LuScCS (R3m) | optB88-vdW (remark: doubtful: it includes the strain energy of another functional's geometry) | ΔEf: -1.53 eV atom⁻¹
KSr2AsO (P4/mmm, #123) | WC | effective mass of electrons: 0.13 mₑ
Ca2MnO2Cl2 (I4/mmm, #139) | DFT-HSE06 | highest spin magnetic moment among all atomic sites: 4.216 Bohr magnetons
Ga2AlAs3 (I-4m2, #119), under biaxial strain of +2% in the (001) plane | DD-RSH-CAM | calculated minimum vertical band gap: 1.344 eV